When the (010) surface of orthorhombic ordered Cs0.5K0.5PtO2 (Amm2, No. 38) (12.7 Å thick film) is calculated with MACE-MPA-0 (machine-learned potential), the surface energy γ is 0.2 J/m^2.

When the (110) surface of tetragonal Fe4 Hf5 Ta1 (P4/mmm, No. 123) (8.8 Å thick film) is calculated with r2SCAN, the surface energy γ is 2.4 J/m^2.

When the (100) surface of TiAgAl2 (I-4m2) (5.8 Å film) is calculated with MACE-MPA-0 (machine-learned potential), the surface energy γ is 1.5 J/m^2.

When the (010) surface of monoclinic Ca5 Mn1 P4 (Cm, No. 8) (8.1 Å thick film) is calculated with r2SCAN+rVV10 (remark: not the ground state; doubtful: it includes the strain energy of another functional's geometry), the surface energy γ is 1.2 J/m^2.

We ran LDA on the (001) surface of rock-salt KBr (Fm-3m, No. 225) (19.7 Å thick film) (remark: doubtful: it includes the strain energy of another functional's geometry) and found that its surface energy γ is 0.2 J/m^2.

We ran LDA on the (110) surface of AgTeI (C2/m) (11.7 Å film) (remark: doubtful: it includes the strain energy of another functional's geometry) and found that its surface energy γ is 0.4 J/m^2.

We ran SevenNet-0 (machine-learned potential) on the (11-20) surface of rhombohedral Bi1 O6 Sc1 Sr2 (R-3, No. 148) (8.7 Å thick film) and found that its surface energy γ is 0.9 J/m^2.

We ran SevenNet-l3i5+D3(BJ) (machine-learned potential) on the (100) surface of monoclinic K1 Li1 Te2 Zn1 (C2/m, No. 12) (6.0 Å thick film) and found that its surface energy γ is 0.4 J/m^2.

We ran HSE06 on the (11-20) surface of hexagonal La2 P2 Pt1 Rh1 (P-6m2, No. 187) (8.3 Å thick film) (remark: doubtful: it includes the strain energy of another functional's geometry) and found that its surface energy γ is 1.4 J/m^2.

We ran r2SCAN+SOC on the (11-20) surface of trigonal Cs2 F6 Pb1 (P-3m1, No. 164) (9.6 Å thick film) (remark: doubtful: it includes the strain energy of another functional's geometry) and found that its surface energy γ is 0.3 J/m^2.

When the (101) surface of TaMoN (P4/nmm) (5.7 Å film) is calculated with r2SCAN+SOC (remark: doubtful: it includes the strain energy of another functional's geometry), the surface energy γ is 3.5 J/m^2.

We ran PBEsol on the (001) surface of monoclinic Au6 Hf2 Ru1 (C2/m, No. 12) (18.5 Å thick film) and found that its surface energy γ is 1.6 J/m^2.

When the (11-20) surface of rhombohedral Co2 Si3 V1 (R3m, No. 160) (3.7 Å thick film) is calculated with PET-OMat-S (machine-learned potential), the surface energy γ is 2.0 J/m^2.

When the (11-20) surface of rhombohedral Co2 Fe3 Ni2 (R3m, No. 160) (3.7 Å thick film) is calculated with r2SCAN, the surface energy γ is 2.4 J/m^2.

We ran PBEsol on the (010) surface of monoclinic F4 Mg1 Mn1 (C2/c, No. 15) (10.8 Å thick film) and found that its surface energy γ is 0.3 J/m^2.

We ran r2SCAN+D4 on the (010) surface of orthorhombic Au1 Cs1 P1 Rb1 (Ama2, No. 40) (11.4 Å thick film) and found that its surface energy γ is 0.5 J/m^2.

When the (101) surface of tetragonal Ga1 Pt3 (I4/mcm, No. 140) (11.2 Å thick film) is calculated with PET-OMat-S (machine-learned potential), the surface energy γ is 1.3 J/m^2.

We ran PET-OMat-S (machine-learned potential) on the (100) surface of tetragonal Co1 Fe1 Ni3 (I4mm, No. 107) (3.7 Å thick film) and found that its surface energy γ is 2.4 J/m^2.

We ran LDA on the (11-20) surface of rhombohedral P2 Sb1 Sn4 (R-3m, No. 166) (10.2 Å thick film) (remark: doubtful: it includes the strain energy of another functional's geometry) and found that its surface energy γ is 0.6 J/m^2.

We ran r2SCAN+SOC on the (11-20) surface of PdCuSn2 (P-3m1) (4.1 Å film) (remark: doubtful: it includes the strain energy of another functional's geometry) and found that its surface energy γ is 0.9 J/m^2.

We ran r2SCAN+SOC on the (11-20) surface of trigonal ordered Mg0.5Hg0.25Zn0.25S (P3m1, No. 156) (8.0 Å thick film) (remark: doubtful: it includes the strain energy of another functional's geometry) and found that its surface energy γ is 0.5 J/m^2.

We ran PBEsol on the (001) surface of Rb2HgGeSe4 (I-42m) (6.9 Å film) and found that its surface energy γ is 0.6 J/m^2.

We ran SOGGA on the (010) surface of orthorhombic Co3 Fe2 Mn1 (Cmmm, No. 65) (6.0 Å thick film) (remark: doubtful: it includes the strain energy of another functional's geometry) and found that its surface energy γ is 2.8 J/m^2.

We ran HSE06 on the (110) surface of Ta5W4Pt (P4/mmm) (4.6 Å film) (remark: doubtful: it includes the strain energy of another functional's geometry) and found that its surface energy γ is 3.0 J/m^2.